First-principles data

crystal, case, functional, remark, result
N on Si's site near the interface of SiO2 on Si(001) (model 3), 7.3 Å from interface 1 on the Si side, HSE06, one site in one model; this method missed its lab check, "trap energy E_T − E_V for the +1/0 transition, referenced to the Si valence band 0.33 eV; trap energy E_T − E_V for the 0/-1 transition, referenced to the Si valence band 0.86 eV"
interstitial O near the interface of HfSiO4 on Si(001), "0.5 Å into the Si from interface 2, the lower (001) face of Si against HfSiO4, bonded to 3 Si at charge +2, bonded to 2 Si at charge -2", HSE06, one site in one model; one charge is only metastable; not converged with the cell's size; its depth differs with its charge; this method missed its lab check, "trap energy E_T − E_V for the +2/0 transition, referenced to the Si valence band -1.12 eV; trap level depth E_c − E_t for the +2/0 transition, relative to E_c of silicon 2.24 eV; +2/0 CTL referenced to the VBM of amorphous HfSiO₄ 2.22 eV; trap depth below the conduction band of amorphous HfSiO₄, +2/0 transition 3.68 eV; trap energy E_T − E_V for the +1/0 transition, referenced to the Si valence band -2.46 eV; trap level depth E_c − E_t for the +1/0 transition, relative to E_c of silicon 3.59 eV"
missing N atom near the interface of a Si₃N₄ film on Si(111), "4.5 Å deep in the a-Si₃N₄ layer measured from interface 1, bonded to 3 Si", TASK, one site in one model; one charge is only metastable; the same calculation in HSE06 missed its lab check, "trap energy E_T − E_V for the +1/-1 transition, referenced to the Si valence band -0.20 eV; trap energy E_T − E_V for the 0/-1 transition, referenced to the Si valence band -0.75 eV"
silicon vacancy close to the Si(001)/Si₄O₅N₂ interface, "2.1 Å into the Si from interface 1, at a site bonded to 4 Si", HISS, one site in one model; one charge is only metastable; the same calculation in HSE06 missed its lab check, "trap energy E_T − E_V for the +2/+1 transition, referenced to the Si valence band -0.05 eV; trap energy E_T − E_V for the -1/-2 transition, referenced to the Si valence band 1.84 eV"